Computed values

Crystal  Space group  Case  Method  Theoretical widest DOS gap near the Fermi level E_F [eV]  Theoretical energy separation between the highest filled and lowest empty states [eV]  Total magnetization of the cell [μB]  Largest single-site spin moment (m_max) [μB]
SrIn2N2 (strontium indium nitride)  P6_3/mmc  neutral In vacancy (VIn), 40-atom cell  HSE06  0.243  0.000  1  0.274